With DD-RSH-CAM, we obtain for the Ca_Zn defect in cubic MgZn₇Se₈ in F4̄3m, #216 (an ordered alloy, on the 4b site with 4 Se neighbours at a mean 2.47 Å) (remark: a charge may not be stable) a (+2/0) charge transition level above the VBM of 0.09 eV and a (+2/0) charge transition level below the CBM of 3.11 eV.

With DD-RSH-CAM, we obtain for As on O's site in Dy2O3 in Ia-3 (remark: an unsure finite-size correction; the carriers may be the host's own; a charge may not be stable; the host's gap may be too wide; this method missed its lab check; 4f levels left out) a (+7/+5) charge transition level above the VBM of 1.24 eV and a (+7/+5) charge transition level below the CBM of 5.49 eV.

With DD-r2SCAN, we obtain for the C_O defect in rutile tin dioxide (net spin 0 μB at charge +4 and 1 μB at charge +3, in a metastable form at charge +4 and +3) (remark: it has rearranged away from the named sites; one charge is never the lowest (negative U); the same atoms are lower as another defect; an unsure charge correction) a (+4/+3) charge transition level above the VBM of 2.39 eV and a (+4/+3) charge transition level below the CBM of 1.60 eV.

With r2SCAN with HSE06 band edges, we obtain for the Ag_Ga defect in cubic GaAl₃P₄ in P4̄3m, #215 (an ordered alloy) (remark: less sure for a partly filled d or f shell; may be too deep) a (+1/0) charge transition level above the VBM of 0.25 eV and a (+1/0) charge transition level below the CBM of 2.06 eV.